crystal & symmetry & functional & atomic volume [Å³ per atom] \\
\hline
RbV2O13I3 & Ima2 & r²SCAN & 15.3 \\
NH4I phase III & - & r2SCAN+rVV10 & 13.2 \\
Y2CoPt3Ga4 & P-4m2 & r²SCAN & 17.9 \\
Sr3AuZn3 & C2/m & r²SCAN & 28.5 \\